We ran DFT-PBEsol on a neutral Sb-site vacancy in Heusler MnNi₂Sb (periodic cell with 32 atoms) and found that its mean outward displacement of first-shell atoms from the defect site is -0.205 Å and its largest displacement of a host atom is 0.205 Å.